{"formula": "3C-SiC", "sg": "F-43m, no. 216", "xc": "rev-vdW-DF2", "ΔE relative to P3m1 [meV per atom]": -826.7}